Simulation summary

Crystal  Space group  System  Theory  WF [eV]
LuRuB₄(010)  Pbam, no. 55  5.7 Å thick  PBE  4.40